When MgMn2O4 (I41/amd) is calculated with r2SCAN+U+rVV10, the maximum atomic magnetic moment μ$_{max}$ is 3.32 μ_B, the net magnetization is 0.00 T and the ferromagnetic stabilization energy relative to the lowest competing magnetic order is -48 meV per magnetic atom. As measured, MgMn2O4 (phase not stated) has a saturation moment per atom of 0.029 μB (4.2 K, approximate).

When Li3VO4 (P-43m) is calculated with r2SCAN+U, the volumetric mass density is 2.70 g/cc and the E$_{hull}$ (compound itself excluded from the hull) is 25 meV atom⁻¹.

We ran r2SCAN+U on nickel technetium fluoride (NiTcF$_{6}$) (I4/m, #87) and found that its magnetization M is 0.62 μB per atom.

When molybdenum rhenium boride (Mo$_{2}$ReB$_{3}$) (Cmcm, #63) is calculated with PBE, the volumetric mass density is 11.04 g/cc, the E$_{hull}$ (compound itself excluded from the hull) is 85 meV atom⁻¹, the cohesive energy is 6.91 eV atom⁻¹ and the D(E$_{F}$) is 0.45 per eV per atom.

We ran r2SCAN+U on cesium manganese fluoride (Cs$_{3}$MnF$_{5}$) (P4/mmm, #123) and found that its maximum atomic magnetic moment μ$_{max}$ is 4.25 μ_B, its net magnetization is 0.00 T and its ferromagnetic stabilization energy relative to the lowest competing magnetic order is -18 meV per magnetic atom.

When vanadium cobalt boride (V$_{3}$CoB$_{2}$) (Amm2, #38) is calculated with PBE, the magnetization M is 0.07 μB per atom.

When TlVWCl6 (P3m1) is calculated with r2SCAN+U, the magnetization M is 0.00 μB per atom.

When YBi$_{2}$O$_{4}$Br (P4/mmm, #123) is calculated with r²SCAN, the magnetization M is 0.00 μB per atom.

When sodium lanthanum zinc oxide (NaLa$_{3}$ZnO$_{6}$) (R$\bar{3}$c, #167) is calculated with r2SCANh, the calculated band gap is 4.30 eV.

When EuInBS$_{4}$ (P$\bar{4}$2c, #112) is calculated with r2SCAN+rVV10, the volumetric mass density is 4.60 g/cc, the E$_{hull}$ (compound itself excluded from the hull) is 66 meV atom⁻¹ and the cohesive energy is 4.49 eV atom⁻¹.

When Li5MnN4 (P-42m) is calculated with r²SCAN, the magnetization M is 0.00 μB per atom.

When SrMnOF4 (P21) is calculated with r2SCAN+U, the calculated minimum direct band gap is 2.18 eV.

When Be2NBr (Pna21) is calculated with PBE, the calculated band gap is 3.88 eV.

We ran r2SCAN+rVV10 on barium beryllium nitride (BaBe$_{2}$N$_{2}$) (I4/mcm, #140) and found that its G is 65 GPa and its modulus of elasticity is 163 GPa.

We ran HSE06 on PZT 50/50 (P4mm, #99) and found that its magnetization M is 0.00 μB per atom.

When silver manganese fluoride (Ag$_{3}$Mn$_{2}$F$_{7}$) (I4/mmm, #139) is calculated with r2SCAN+U, the V/N is 14.3 Å3/atom.